Calculations on the Ti$_6$O (2-1-12) surface [#163] with r2SCAN yield a surface energy of 2.29 J/m². Calculations on AlGe$_2$ [#141] with r2SCAN yield a net magnetic moment of 0.00 μB per atom. With r2SCAN, we obtain for the Be$_4$SeS$_3$ (230) surface [#31] a surface energy of 0.58 J/m². With r2SCAN, we obtain for Sr$_7$ZnIr$_{16}$O$_{48}$ [#8] a shear modulus of 36 GPa and a Young's modulus of 95 GPa. With r2SCAN, we obtain for Sr4LaThW4N12 [Cmmm] a volume of 14.7 Å³ per atom. With r2SCAN, we obtain for La$_2$Ce$_4$O$_{11}$ [#14] a volume of 15.0 Å³ per atom. Calculations on BeIr2O4 [Pnma] with HSE06 yield a computed band gap of 2.91 eV. With r2SCAN, we obtain for the TiSi$_2$N$_4$ (11-20) surface [#148] an ionization potential of 6.19 eV. With PBEsol, we obtain for the RhIn$_3$Te (001) surface [#62] (remark: perhaps lowered by a distortion) a surface energy of 0.28 J/m². With r2SCAN, we obtain for dilute-limit Al incorporation in rock-salt hafnium carbide a heat of solution of Al on Hf's site of 1.93 eV, a heat of solution of Al on Hf's site at saturation of 2.38 eV, a change of volume by one atom of Al on Hf's site of -3.7 Å³ and a binding energy of Al on Hf's site with a vacancy of 0.88 eV. Calculations on the ZrSn$_2$ (011) surface [#70] with r2SCAN yield a work function of 4.14 eV. Calculations on Y3AlO6 [Cmc21] with r2SCAN yield a shear modulus of 71 GPa and a Young's modulus of 184 GPa.